CoNi3Pd4 (space group R3m, No. 160) by EAM (force field) -> shear modulus (Hill average) 53.74 GPa, Young's modulus (Hill average) 145.4 GPa, elastic constant C11 252.0 GPa, elastic constant C12 128.1 GPa, elastic constant C13 112.0 GPa, elastic constant C33 272.3 GPa
LiTa3O8 (space group P2_1/c, No. 14) by DFT (PBEsol) -> shear modulus (Hill average) 66.54 GPa, Young's modulus (Hill average) 167.3 GPa, Poisson's ratio (Hill average) 0.257, longitudinal speed of sound in a polycrystal 4.972 km/s, transverse speed of sound in a polycrystal 2.844 km/s
PdF2 (space group Pa-3, No. 205) by PET-OMAD-S (machine-learned potential) -> shear modulus (Hill average) 23.94 GPa, Young's modulus (Hill average) 67.15 GPa, elastic constant C11 137.6 GPa, elastic constant C12 103.2 GPa, elastic constant C44 29.88 GPa, Poisson's ratio (Hill average) 0.402
CoZr4N5 (space group I4/m, No. 87) by PET-OMat-S (machine-learned potential) (remark: not the ground state) -> shear modulus (Hill average) 106.2 GPa, Young's modulus (Hill average) 276.1 GPa, elastic constant C11 386.4 GPa, elastic constant C12 172.7 GPa, elastic constant C13 123.5 GPa, elastic constant C33 454.6 GPa
Ir3Co4 (space group Immm) by SevenNet-0 (machine-learned potential) -> shear modulus (Hill average) 64.81 GPa, Young's modulus (Hill average) 179.7 GPa, Poisson's ratio (Hill average) 0.387, longitudinal speed of sound in a polycrystal 4.756 km/s, transverse speed of sound in a polycrystal 2.045 km/s, elastic Debye temperature 296.9 K
EuPtAl2 (space group Cmcm) by PET-OMat-S (machine-learned potential) -> shear modulus (Hill average) 36.60 GPa, Young's modulus (Hill average) 93.20 GPa, Poisson's ratio (Hill average) 0.273, longitudinal speed of sound in a polycrystal 3.841 km/s, transverse speed of sound in a polycrystal 2.145 km/s, elastic Debye temperature 258.0 K
Hg3STe2 (space group P3m1, No. 156) by GAM -> shear modulus (Hill average) 9.47 GPa, Young's modulus (Hill average) 25.66 GPa, elastic constant C11 40.61 GPa, elastic constant C12 27.46 GPa, elastic constant C13 18.16 GPa, elastic constant C33 56.96 GPa
Zr2O (space group P-3m1, No. 164) by PET-OMAD-S (machine-learned potential) -> shear modulus (Hill average) 80.52 GPa, Young's modulus (Hill average) 206.9 GPa, elastic constant C11 279.5 GPa, elastic constant C12 83.71 GPa, elastic constant C13 109.5 GPa, elastic constant C33 276.8 GPa
RuCu3Al8 (space group C222, No. 21) by MACE-MPA-0 (machine-learned potential) -> shear modulus (Hill average) 44.83 GPa, Young's modulus (Hill average) 119.4 GPa, Poisson's ratio (Hill average) 0.332, longitudinal speed of sound in a polycrystal 6.198 km/s, transverse speed of sound in a polycrystal 3.108 km/s, elastic Debye temperature 419.6 K
Cu3InSb2 (space group Cmcm) by PET-OMAD-S (machine-learned potential) -> shear modulus (Hill average) 32.83 GPa, Young's modulus (Hill average) 87.19 GPa, Poisson's ratio (Hill average) 0.328, longitudinal speed of sound in a polycrystal 3.953 km/s, transverse speed of sound in a polycrystal 2.001 km/s, elastic Debye temperature 252.4 K
Mg2Zn3SeSTe3 (space group C222_1, No. 20) by PET-OMAD-S+D3(BJ) (machine-learned potential) -> shear modulus (Hill average) 16.91 GPa, Young's modulus (Hill average) 45.82 GPa, Poisson's ratio (Hill average) 0.355, longitudinal speed of sound in a polycrystal 3.971 km/s, transverse speed of sound in a polycrystal 1.885 km/s, elastic Debye temperature 213.8 K
CaPb4Te5 (space group I4/m, No. 87) by PET-OMat-S (machine-learned potential) -> shear modulus (Hill average) 19.48 GPa, Young's modulus (Hill average) 50.12 GPa, elastic constant C11 83.52 GPa, elastic constant C12 22.76 GPa, elastic constant C13 11.23 GPa, elastic constant C33 94.69 GPa